amorphous mixed oxide of indium, gallium and zinc in the atomic proportions 3:2:1, In atom (with a share of the trapped electrons; neighbours O at 2.15, 2.25, 2.27, 2.42 and 2.46 Å; nearest metal Ga at 2.98 Å; 1.86 Å from the defect) at an O vacancy (charge 0; the missing O was bonded to 2 In and 1 Ga; nearest metals In at 1.7 Å, In at 1.9 Å, Ga at 2.6 Å, Ga at 3.1 Å and Ga at 3.4 Å)
functional: r2SCAN
remark: not checked against measurements; a learned potential made the glass; with the core hole its sign may differ
In 1s binding energy shift without final-state effects, relative to the In average in the defect-free film: 0.30 eV
initial-state chemical shift of the In 1s XPS binding energy from the same atom's defect-free value: 0.21 eV

non-crystalline In-Ga oxide of metal composition In:Ga = 2:1, In atom (bonded to 5 O; 3.68 Å from the defect) at an O vacancy (charge +2; the missing O was bonded to 4 In; nearest metals In at 2.2 Å, In at 2.3 Å, In at 2.3 Å, In at 2.5 Å and In at 3.6 Å)
functional: r2SCAN
remark: not checked against measurements; a learned potential made the glass; without the cell's charged background, about 0.2 eV higher per unit of positive charge; with the core hole its sign may differ
In 1s binding energy shift without final-state effects, relative to the In average in the defect-free film: 0.06 eV
initial-state chemical shift of the In 1s XPS binding energy from the same atom's defect-free value: 0.16 eV

amorphous mixed oxide of indium, gallium and zinc in the atomic proportions 1:3:2, In atom (bonded to 4 O; 3.70 Å from the defect) at an O vacancy holding one H (charge -1; as H on metal; the missing O was bonded to 2 Ga and 1 Zn; nearest metals Ga at 1.5 Å, Ga at 1.7 Å, Zn at 2.3 Å, Ga at 3.2 Å and Ga at 3.3 Å)
functional: r2SCAN
remark: not checked against measurements; a learned potential made the glass; metals trap two of the electrons, and in HSE06 such forms are almost never as stable as charge +1; without the cell's charged background, about 0.2 eV higher per unit of positive charge; with the core hole its sign may differ
In 1s binding energy shift without final-state effects, relative to the In average in the defect-free film: 0.04 eV
initial-state chemical shift of the In 1s XPS binding energy from the same atom's defect-free value: 0.07 eV

amorphous mixed oxide of indium, gallium and zinc in the atomic proportions 1:1:4, In atom (bonded to 4 O; to 5 O without the defect; 1.59 Å from the defect) at an O vacancy with one H 3.8 Å away (charge -1; as H on metal; the missing O was bonded to 1 In, 1 Ga and 2 Zn; the metals nearest to the vacant site are Zn at 1.6 Å, In at 1.6 Å, Zn at 2.1 Å, Zn at 2.4 Å and Ga at 2.9 Å)
functional: r2SCAN
remark: not checked against measurements; a learned potential made the glass; it may ionize in a larger cell; metals trap two of the electrons, and in HSE06 such forms are almost never as stable as charge +1; without the cell's charged background, about 0.2 eV higher per unit of positive charge; with the core hole its sign may differ
In 1s binding energy shift without final-state effects, relative to the In average in the defect-free film: 0.14 eV
initial-state chemical shift of the In 1s XPS binding energy from the same atom's defect-free value: 0.42 eV

amorphous In-Ga-Zn oxide (In:Ga:Zn = 2:1:1), In atom (bonded to 7 O; 3.93 Å from the defect) at an O vacancy (charge 0; the missing O was bonded to 3 In and 1 Zn; nearest metals In at 1.8 Å, Zn at 2.1 Å, In at 2.3 Å, In at 2.3 Å and Ga at 3.3 Å)
functional: r2SCAN
remark: not checked against measurements; a learned potential made the glass; with the core hole its sign may differ
In 1s binding energy shift without final-state effects, relative to the In average in the defect-free film: 0.31 eV
initial-state chemical shift of the In 1s XPS binding energy from the same atom's defect-free value: 0.17 eV

non-crystalline In-Ga oxide of metal composition In:Ga = 1:2, In atom (bonded to 6 O; to 5 O without the defect; 3.14 Å from the defect) at an O vacancy (charge +2; the missing O was bonded to 2 In and 1 Ga; nearest metals In at 2.1 Å, Ga at 2.2 Å, In at 2.5 Å, In at 2.9 Å and In at 3.1 Å)
functional: r2SCAN
remark: not checked against measurements; a learned potential made the glass; includes a lasting rearrangement of the glass; without the cell's charged background, about 0.2 eV higher per unit of positive charge; with the core hole its sign may differ
In 1s binding energy shift without final-state effects, relative to the In average in the defect-free film: -0.33 eV
initial-state chemical shift of the In 1s XPS binding energy from the same atom's defect-free value: -0.24 eV

amorphous mixed oxide of indium, gallium and zinc in the atomic proportions 10:1:1, In atom (bonded to 5 O; 2.45 Å from the defect) at an O vacancy (charge +2; the missing O was bonded to 3 In and 1 Ga; nearest metals Ga at 2.0 Å, In at 2.3 Å, In at 2.4 Å, In at 2.9 Å and In at 3.5 Å)
functional: r2SCAN
remark: not checked against measurements; a learned potential made the glass; includes a lasting rearrangement of the glass; without the cell's charged background, about 0.2 eV higher per unit of positive charge; with the core hole its sign may differ
In 1s binding energy shift without final-state effects, relative to the In average in the defect-free film: 0.04 eV
initial-state chemical shift of the In 1s XPS binding energy from the same atom's defect-free value: 0.06 eV

non-crystalline In-Ga oxide of metal composition In:Ga = 3:1, In atom (bonded to 5 O; to 6 O without the defect; 3.32 Å from the defect) at an O vacancy holding two H (charge 0; as two H on metals; the missing O was bonded to 3 In and 1 Ga; nearest metals In at 2.1 Å, Ga at 2.2 Å, In at 2.3 Å, In at 2.4 Å and In at 3.3 Å)
functional: r2SCAN
remark: not checked against measurements; a learned potential made the glass; with the core hole its sign may differ
In 1s binding energy shift without final-state effects, relative to the In average in the defect-free film: 0.10 eV
initial-state chemical shift of the In 1s XPS binding energy from the same atom's defect-free value: 0.05 eV